First-principles data

With r²SCAN, we obtain for Ba1 O12 Sr3 Zr4 in P-42m ((001) in-plane biaxial strain of +1%) an energy relative to the unstrained cell of 2.555 meV/atom and a mean in-plane stress, positive in tension of 2.893 GPa.